Calculations on an O atom (of a hydroxyl; neighbours Zn at 1.91 Å (which has 3 O), Zn at 1.95 Å (4 O); H at 0.968 Å; 0.97 Å from the defect) at interstitial H (charge +1; as a hydroxyl; nearest metals Zn at 2.5 Å, Zn at 2.6 Å, Ga at 3.3 Å, Zn at 3.4 Å and In at 3.4 Å) in low-density amorphous InGaZnO4 (5.24 g/cm³) with LAK with a full core hole on r2SCAN geometries (remark: such values missed their lab check; a learned potential made the glass; includes a lasting rearrangement of the glass) yield a ΔE_onset (O K-edge XAS, relative to the same atom without the defect) of 2.03 eV and a centre-of-gravity shift of the O K-edge absorption spectrum with respect to the same atom in the defect-free cell of 0.96 eV.
Calculations on a hydroxyl's O at interstitial H (charge +1) in a-In–Ga–Zn–O with cation ratio In:Ga:Zn = 3:2:1 with r2SCAN with half a core hole (remark: such values missed their lab check; a learned potential made the glass; some sites include a lasting rearrangement of the glass) yield an average defect-induced shift in the oxygen K-edge absorption onset over 32 sites, each referenced to the same atom without the defect of 1.91 eV, a chemical shift of the O K absorption edge onset relative to the same atom with no defect (bottom of the range over 32 sites) of 0.84 eV, a shift in the O K-edge onset energy relative to the same atom in the defect-free structure, highest value among 32 sites of 2.41 eV, a variability (1 SD) of the O K-edge absorption threshold shift across 32 sites of 0.43 eV, an O K-edge onset shift relative to the same atom without the defect, averaged over the 3 sites bonded to 1 Ga and 1 Zn of 1.98 eV and a per-atom defect-induced shift of the O K-edge onset, averaged over the 4 O sites coordinated by 2 In of 1.34 eV.